First-principles data

With r2SCAN+rVV10 shifted to the HSE06 gap, we obtain for cesium tetrathioarsenate (I-43m, no. 217) an onset of direct absorption at 10 per μm of 3.87 eV, a direct absorption at 589 nm of 0.00 per μm and an efficiency of an ideal solar cell 0.5 μm thick by direct absorption of 0.4 %.
With r2SCAN shifted to the HSE06 gap, we obtain for ordered Na0.25Li0.75MgF3 (Im-3, no. 204) an onset of direct absorption at 10 per μm of 10.11 eV, a direct absorption at 589 nm of 0.00 per μm and an efficiency of an ideal solar cell 0.5 μm thick by direct absorption of 0.0 %.
Calculations on RbSrIrH6 (F-43m, no. 216) with r2SCAN shifted to the HSE06 gap with spin–orbit coupling yield an onset of direct absorption at 10 per μm of 5.39 eV, a direct absorption at 589 nm of 0.00 per μm and an efficiency of an ideal solar cell 0.5 μm thick by direct absorption of 0.0 %.
Calculations on Fr2LiIr(CN)6 (Fm-3m, no. 225) with r2SCAN shifted to the HSE06 gap yield an onset of direct absorption at 10 per μm of 6.81 eV, a direct absorption at 589 nm of 0.00 per μm and an efficiency of an ideal solar cell 0.5 μm thick by direct absorption of 0.0 %.
Calculations on cesium cobaltinitrite (Fm-3, no. 202) with r2SCAN+U shifted to the HSE06 gap yield an onset of direct absorption at 10 per μm of 4.60 eV, a direct absorption at 589 nm of 0.00 per μm and an efficiency of an ideal solar cell 0.5 μm thick by direct absorption of 0.0 %.
With r2SCAN shifted to the HSE06 gap, we obtain for sodium hexafluoroarsenate (Fm-3m, no. 225) an onset of direct absorption at 10 per μm of 9.15 eV, a direct absorption at 589 nm of 0.00 per μm and an efficiency of an ideal solar cell 0.5 μm thick by direct absorption of 0.0 %.
With r2SCAN+rVV10 shifted to the HSE06 gap, we obtain for lithium tetraselenophosphate (P-43m, no. 215) an onset of direct absorption at 10 per μm of 4.08 eV, a direct absorption at 589 nm of 0.00 per μm and an efficiency of an ideal solar cell 0.5 μm thick by direct absorption of 0.6 %.
Calculations on K2YNpO6 (Fm-3m) with r2SCAN shifted to the HSE06 gap with spin–orbit coupling yield an onset of direct absorption at 10 per μm of 3.99 eV, a direct absorption at 589 nm of 0.00 per μm and an efficiency of an ideal solar cell 0.5 μm thick by direct absorption of 5.9 %.
With r2SCAN shifted to the HSE06 gap, we obtain for Cs2PtC2 (P-3m1, no. 164) an onset of direct absorption at 10 per μm of 2.03 eV and an efficiency of an ideal solar cell 0.5 μm thick by direct absorption of 21.9 %.
Calculations on SrYMnSe4 (P2_1/m, no. 11) with r2SCAN+rVV10 shifted to the HSE06 gap yield an onset of direct absorption at 10 per μm of 1.01 eV and an efficiency of an ideal solar cell 0.5 μm thick by direct absorption of 30.7 %.
Calculations on Rb2PaAt6 (Fm-3m, no. 225) with r2SCAN+rVV10 shifted to the HSE06 gap yield an onset of direct absorption at 10 per μm of 4.76 eV, a direct absorption at 589 nm of 0.00 per μm and an efficiency of an ideal solar cell 0.5 μm thick by direct absorption of 0.1 %.
Calculations on Sr4Al6O12Te (I-43m) with r2SCAN shifted to the HSE06 gap yield an onset of direct absorption at 10 per μm of 4.72 eV, a direct absorption at 589 nm of 0.00 per μm and an efficiency of an ideal solar cell 0.5 μm thick by direct absorption of 0.3 %.
With r2SCAN shifted to the HSE06 gap, we obtain for CaMgRuH6 (F-43m) an onset of direct absorption at 10 per μm of 5.05 eV, a direct absorption at 589 nm of 0.00 per μm and an efficiency of an ideal solar cell 0.5 μm thick by direct absorption of 0.0 %.
With r2SCAN shifted to the HSE06 gap, we obtain for argyrodite Li6O(PO4)Cl an onset of direct absorption at 10 per μm of 8.33 eV, a direct absorption at 589 nm of 0.00 per μm and an efficiency of an ideal solar cell 0.5 μm thick by direct absorption of 0.0 %.
Calculations on Bi2RuO6 (C2/m) with r2SCAN shifted to the HSE06 gap yield an onset of direct absorption at 10 per μm of 1.57 eV and an efficiency of an ideal solar cell 0.5 μm thick by direct absorption of 31.4 %.
Calculations on Cs2RbBiF6 (Fm-3m, no. 225) with r2SCAN shifted to the HSE06 gap with spin–orbit coupling yield an onset of direct absorption at 10 per μm of 5.35 eV, a direct absorption at 589 nm of 0.00 per μm and an efficiency of an ideal solar cell 0.5 μm thick by direct absorption of 0.0 %.
With r2SCAN shifted to the HSE06 gap, we obtain for aluminum nitride (Fm-3m, no. 225) an onset of direct absorption at 10 per μm of 8.21 eV, a direct absorption at 589 nm of 0.00 per μm and an efficiency of an ideal solar cell 0.5 μm thick by direct absorption of 0.0 %.
With r2SCAN+rVV10 shifted to the HSE06 gap, we obtain for Rb3HSe (Pm-3m, no. 221) an onset of direct absorption at 10 per μm of 4.05 eV, a direct absorption at 589 nm of 0.00 per μm and an efficiency of an ideal solar cell 0.5 μm thick by direct absorption of 1.5 %.
With r2SCAN+rVV10 shifted to the HSE06 gap, we obtain for C26H18N8O6 (P-1, no. 2) an onset of direct absorption at 10 per μm of 1.79 eV and an efficiency of an ideal solar cell 0.5 μm thick by direct absorption of 16.7 %.
With r2SCAN shifted to the HSE06 gap, we obtain for NaRaIrH6 (F-43m, no. 216) an onset of direct absorption at 10 per μm of 5.40 eV, a direct absorption at 589 nm of 0.00 per μm and an efficiency of an ideal solar cell 0.5 μm thick by direct absorption of 0.0 %.
Calculations on Ba2Zr2Si3O12 (P213) with r2SCAN shifted to the HSE06 gap yield an onset of direct absorption at 10 per μm of 6.57 eV, a direct absorption at 589 nm of 0.00 per μm and an efficiency of an ideal solar cell 0.5 μm thick by direct absorption of 0.0 %.
With r2SCAN shifted to the HSE06 gap, we obtain for Pr2Sn2O7 (Fd-3m) an onset of direct absorption at 10 per μm of 5.69 eV, a direct absorption at 589 nm of 0.00 per μm and an efficiency of an ideal solar cell 0.5 μm thick by direct absorption of 0.0 %.
Calculations on Ra2ScNbO6 (Fm-3m) with r2SCAN shifted to the HSE06 gap yield an onset of direct absorption at 10 per μm of 4.70 eV, a direct absorption at 589 nm of 0.00 per μm and an efficiency of an ideal solar cell 0.5 μm thick by direct absorption of 0.0 %.
Calculations on PbY2O4 (Fd-3m, no. 227) with r2SCAN shifted to the HSE06 gap with spin–orbit coupling yield an onset of direct absorption at 10 per μm of 3.71 eV, a direct absorption at 589 nm of 0.00 per μm and an efficiency of an ideal solar cell 0.5 μm thick by direct absorption of 0.5 %.